[r2SCAN+rVV10//rev-vdW-DF2] atomic Cl adlayer on Si-terminated NbSi2(10-12), surface cell area 1.53 nm² (remark: not checked against measurements; the surface itself rearranges; may be far too high, as forms that rebuild the surface were set aside): mean formation energy per adsorbate (12.4 per nm², against Cl2(g)) = -1.72 eV
[rev-vdW-DF2] (CH3)3CN adlayer on the Si-terminated TaSi2(10-12) surface, surface cell area 2.04 nm² (remark: not checked against measurements; the surface itself rearranges; a forced packing, past saturation; may be far too high, as forms that rebuild the surface were set aside): mean formation energy per adsorbate (4.9 per nm², against CH4(g), NH3(g) and H2(g)) = 3.11 eV
[r2SCAN+rVV10//rev-vdW-DF2] atomic C adlayer on Al-terminated Al3Ti(110), surface cell area 1.4 nm² (remark: not checked against measurements; the surface itself rearranges): mean formation energy per adsorbate (10.7 per nm², against CH4(g) and H2(g)) = 1.90 eV, mean formation energy per adsorbate (12.1 per nm², against CH4(g) and H2(g)) = 1.89 eV, mean formation energy per adsorbate (12.9 per nm², against CH4(g) and H2(g)) = 1.90 eV
[r2SCAN+rVV10//rev-vdW-DF2] CH adlayer on the Mo/N-terminated β-Mo2N(001) surface, surface cell area 1.08 nm² (remark: not checked against measurements; the surface itself rearranges): mean formation energy per adsorbate (6.5 per nm², against CH4(g) and H2(g)) = 0.92 eV, mean formation energy per adsorbate (7.4 per nm², against CH4(g) and H2(g)) = 1.11 eV, mean formation energy per adsorbate (11.1 per nm², against CH4(g) and H2(g)) = 1.58 eV, mean formation energy per adsorbate (13.0 per nm², against CH4(g) and H2(g)) = 1.78 eV
[RPBE//rev-vdW-DF2] rhodium (211) surface with adsorbed NH2, surface cell area 1.07 nm² (remark: the surface itself rearranges): mean formation energy per adsorbate (15.0 per nm², against NH3(g) and H2(g)) = 0.76 eV
[RPBE//rev-vdW-DF2] O/ScSi(010) (adatom layer, Sc/Si-terminated surface, c < a < b), surface cell area 1.16 nm² (remark: not checked against measurements; the surface itself rearranges): mean formation energy per adsorbate (13.8 per nm², against O2(g)) = -3.79 eV
[r2SCAN+rVV10//rev-vdW-DF2] atomic Cl adlayer on Si-terminated NiSi2(111), surface cell area 1.15 nm² (remark: not checked against measurements): mean formation energy per adsorbate (0.9 per nm², against Cl2(g)) = -2.37 eV, mean formation energy per adsorbate (3.5 per nm², against Cl2(g)) = -2.30 eV, mean formation energy per adsorbate (5.2 per nm², against Cl2(g)) = -2.24 eV, mean formation energy per adsorbate (7.8 per nm², against Cl2(g)) = -2.20 eV
[rev-vdW-DF2] adlayer of atomic Ni on Ni-terminated δ-Ni2Si(100) (axes b < a < c), surface cell area 1.05 nm² (remark: not checked against measurements; the program warned about an electronic state): mean formation energy per adsorbate (3.8 per nm², against Ni(s)) = 0.06 eV
[r2SCAN+rVV10//rev-vdW-DF2] CH3C adlayer on the Si/Ti-terminated Ti5Si3(0001) surface, surface cell area 1.44 nm² (remark: not checked against measurements; run without spin, with rev-vdW-DF2's change with spin added): mean formation energy per adsorbate (4.2 per nm², against CH4(g) and H2(g)) = 1.33 eV
[RPBE//rev-vdW-DF2] an adlayer of OH on Si-terminated ZrSi2(021) (axes c < a < b), 0.92 nm² cell (remark: not checked against measurements; the surface itself rearranges; at best metastable in rev-vdW-DF2; may be far too high, as forms that rebuild the surface were set aside): mean formation energy per adsorbate (17.5 per nm², against H2O(g) and H2(g)) = -0.51 eV
[rev-vdW-DF2] adsorption layer of SiCl on the (210) facet of HfSi (silicon termination, cell edges b < c < a), surface cell area 1.07 nm² (remark: not checked against measurements): mean formation energy per adsorbate (0.9 per nm², against SiH4(g), HCl(g) and H2(g)) = -1.39 eV, mean formation energy per adsorbate (3.7 per nm², against SiH4(g), HCl(g) and H2(g)) = -1.44 eV, mean formation energy per adsorbate (4.7 per nm², against SiH4(g), HCl(g) and H2(g)) = -1.41 eV, mean formation energy per adsorbate (6.5 per nm², against SiH4(g), HCl(g) and H2(g)) = -1.35 eV, mean formation energy per adsorbate (9.4 per nm², against SiH4(g), HCl(g) and H2(g)) = -1.15 eV, mean formation energy per adsorbate (11.2 per nm², against SiH4(g), HCl(g) and H2(g)) = -0.92 eV
[rev-vdW-DF2] NH adlayer on the Al/Ir-terminated IrAl(110) surface, surface cell area 1.02 nm² (remark: not checked against measurements): mean formation energy per adsorbate (1.0 per nm², against NH3(g) and H2(g)) = -0.12 eV, mean formation energy per adsorbate (3.9 per nm², against NH3(g) and H2(g)) = -0.13 eV, mean formation energy per adsorbate (5.9 per nm², against NH3(g) and H2(g)) = -0.14 eV, mean formation energy per adsorbate (7.8 per nm², against NH3(g) and H2(g)) = -0.10 eV
[r2SCAN+rVV10//rev-vdW-DF2] atomic F adlayer on Si-terminated Mo5Si3(110), surface cell area 1.01 nm² (remark: not checked against measurements): mean formation energy per adsorbate (1.0 per nm², against F2(g)) = -4.06 eV, mean formation energy per adsorbate (4.0 per nm², against F2(g)) = -4.01 eV, mean formation energy per adsorbate (6.0 per nm², against F2(g)) = -3.99 eV, mean formation energy per adsorbate (8.0 per nm², against F2(g)) = -3.94 eV, mean formation energy per adsorbate (9.9 per nm², against F2(g)) = -3.92 eV, mean formation energy per adsorbate (11.9 per nm², against F2(g)) = -3.88 eV
[optB88-vdW//rev-vdW-DF2] adsorption layer of CHC on the (10-11) facet of epsilon-phase TaN with nitrogen termination, surface cell area 1.12 nm² (remark: not checked against measurements): mean formation energy per adsorbate (7.1 per nm², against CH4(g) and H2(g)) = 3.06 eV
[rev-vdW-DF2] CH3O adsorbed on Si-terminated tetragonal WSi2(112), surface cell area 1.24 nm² (remark: not checked against measurements; the surface itself rearranges; at best metastable in rev-vdW-DF2; may be far too high, as forms that rebuild the surface were set aside): mean formation energy per adsorbate (12.9 per nm², against CH4(g), H2O(g) and H2(g)) = 0.87 eV
[optB88-vdW//rev-vdW-DF2] atomic chlorine adsorbed as a layer on Ir(111), surface cell area 1.03 nm²: mean formation energy per adsorbate (9.7 per nm², against Cl2(g)) = -1.47 eV, mean formation energy per adsorbate (10.7 per nm², against Cl2(g)) = -1.36 eV, mean formation energy per adsorbate (11.6 per nm², against Cl2(g)) = -1.26 eV, mean formation energy per adsorbate (15.5 per nm², against Cl2(g)) = -0.74 eV
[r2SCAN+rVV10//rev-vdW-DF2] copper (111) surface with adsorbed NH2, surface cell area 0.9 nm² (remark: lies above a mixture of thinner and denser layers in rev-vdW-DF2): mean formation energy per adsorbate (10.0 per nm², against NH3(g) and H2(g)) = 0.08 eV
[r2SCAN+rVV10//rev-vdW-DF2] adlayer of TaCp on Al-terminated Al3Ta(110), surface cell area 1.86 nm² (remark: not checked against measurements; lies above a mixture of thinner and denser layers in rev-vdW-DF2; may be too high, as it was run without spin): mean formation energy per adsorbate (1.6 per nm², against Ta(s), CH4(g) and H2(g)) = 5.37 eV, mean formation energy per adsorbate (2.2 per nm², against Ta(s), CH4(g) and H2(g)) = 5.43 eV
[r2SCAN+rVV10//rev-vdW-DF2] molybdenum (321) surface with adsorbed Al(CH3), surface cell area 1.11 nm² (remark: not checked against measurements; a forced packing, past saturation): mean formation energy per adsorbate (13.5 per nm², against Al(s), CH4(g) and H2(g)) = -0.16 eV
[rev-vdW-DF2] cobalt (0001) surface with adsorbed CN, surface cell area 0.85 nm² (remark: not checked against measurements; the surface itself rearranges): mean formation energy per adsorbate (5.9 per nm², against CH4(g), NH3(g) and H2(g)) = 2.09 eV, mean formation energy per adsorbate (7.1 per nm², against CH4(g), NH3(g) and H2(g)) = 2.22 eV
[RPBE//rev-vdW-DF2] adlayer of Cp on Co/Si-terminated CoSi(100), surface cell area 1.56 nm² (remark: not checked against measurements): mean formation energy per adsorbate (0.6 per nm², against CH4(g) and H2(g)) = 6.36 eV, mean formation energy per adsorbate (1.3 per nm², against CH4(g) and H2(g)) = 6.37 eV, mean formation energy per adsorbate (1.9 per nm², against CH4(g) and H2(g)) = 6.42 eV, mean formation energy per adsorbate (2.6 per nm², against CH4(g) and H2(g)) = 6.46 eV, mean formation energy per adsorbate (3.8 per nm², against CH4(g) and H2(g)) = 7.03 eV, mean formation energy per adsorbate (4.5 per nm², against CH4(g) and H2(g)) = 7.33 eV
[r2SCAN+rVV10//rev-vdW-DF2] adlayer of tmm on Ru(10-15), 1.35 nm² cell, tmm: trimethylenemethane (remark: a forced packing, past saturation): mean formation energy per adsorbate (5.2 per nm², against CH4(g) and H2(g)) = 4.00 eV
[r2SCAN+rVV10//rev-vdW-DF2] tungsten (110) surface with adsorbed CHC, surface cell area 1.14 nm² (remark: a forced packing, past saturation): mean formation energy per adsorbate (7.9 per nm², against CH4(g) and H2(g)) = 1.86 eV
[RPBE//rev-vdW-DF2] adlayer of Cp on Mo/Si-terminated tetragonal MoSi2(110), surface cell area 1.25 nm² (remark: not checked against measurements): mean formation energy per adsorbate (0.8 per nm², against CH4(g) and H2(g)) = 6.56 eV, mean formation energy per adsorbate (1.6 per nm², against CH4(g) and H2(g)) = 6.75 eV, mean formation energy per adsorbate (2.4 per nm², against CH4(g) and H2(g)) = 6.77 eV, mean formation energy per adsorbate (3.2 per nm², against CH4(g) and H2(g)) = 6.99 eV, mean formation energy per adsorbate (4.0 per nm², against CH4(g) and H2(g)) = 7.25 eV, mean formation energy per adsorbate (4.8 per nm², against CH4(g) and H2(g)) = 7.58 eV